DFT results

According to PBE0-D3(BJ)//ωB97X-D3(BJ), gaseous OsS2 (name: osmium disulfide) (remark: the singlet is spin-contaminated, so the true gap is probably about twice this) has a ΔE(triplet → singlet) excluding zero-point energy of 0.24 eV.

According to ωB97M-V//ωB97X-D3(BJ), gaseous PdOCl⁺ (triplet, cation of: chlorooxopalladium) (remark: the singlet is spin-contaminated, so the true gap may differ much; spin-contaminated) has a ΔE(triplet → singlet) excluding zero-point energy of 0.27 eV.

According to ωB97M-V//ωB97X-D3(BJ), gaseous Ni(OAc)⁻ (triplet, anion of: (acetato)nickel) (remark: the singlet is spin-contaminated, so the true gap is probably about twice this; a ground state's spin is unsure) has a ΔE(triplet → singlet) excluding zero-point energy of 0.07 eV.

At the r2SCAN-D4//ωB97X-D3(BJ) level, gaseous Nb(NtBu)Cl (name: (tert-butylimido)chloroniobium) (remark: the singlet is spin-contaminated, so the true gap is probably about twice this) shows a ΔE(triplet → singlet) excluding zero-point energy of 0.22 eV.

At the ωB97M-V//ωB97X-D3(BJ) level, gaseous SiEt⁻ (triplet, anion of: ethylsilicon) (remark: the singlet is spin-contaminated, so the true gap is probably about twice this) shows a ΔE(triplet → singlet) excluding zero-point energy of 0.25 eV.

According to r2SCAN-D4//ωB97X-D3(BJ), gaseous Sn(dmamp)⁻ (triplet, rearranged, anion of: (1-dimethylamino-2-methyl-2-propoxo)tin) (remark: the singlet is spin-contaminated, so the true gap is probably about twice this) has a ΔE(triplet → singlet) excluding zero-point energy of 0.19 eV.

At the r2SCAN-D4//ωB97X-D3(BJ) level, gaseous Sn(allyl)⁻ (triplet, rearranged, anion of: (allyl)tin) shows a ΔE(triplet → singlet) excluding zero-point energy of 0.31 eV.

At the ωB97M-V//ωB97X-D3(BJ) level, gaseous TiCl(OH) (name: chloro(hydroxo)titanium) (remark: the singlet is spin-contaminated, so the true gap is probably about twice this) shows a ΔE(triplet → singlet) excluding zero-point energy of 0.33 eV.

According to B2GP-PLYP-D3(BJ)//ωB97X-D3(BJ), gaseous MoI4 (name: molybdenum tetraiodide) (remark: the singlet is spin-contaminated, so the true gap is probably about twice this) has a ΔE(triplet → singlet) excluding zero-point energy of 0.30 eV.

At the ωB97M-V//ωB97X-D3(BJ) level, gaseous NiCl2(AsH3) (name: (arsine)dichloronickel) (remark: the singlet is spin-contaminated, so the true gap may differ much) shows a ΔE(triplet → singlet) excluding zero-point energy of 0.43 eV.

According to PBE0-D3(BJ)//ωB97X-D3(BJ), gaseous Ru(OAc)3⁺ (triplet, cation of: tris(acetato)ruthenium) (remark: the singlet is spin-contaminated, so the true gap is probably about twice this) has a ΔE(triplet → singlet) excluding zero-point energy of 0.35 eV.

At the B2GP-PLYP-D3(BJ)//ωB97X-D3(BJ) level, gaseous WO(OH)⁺ (triplet, cation of: hydroxooxotungsten) (remark: the singlet is spin-contaminated, so the true gap is probably about twice this) shows a ΔE(triplet → singlet) excluding zero-point energy of 0.20 eV.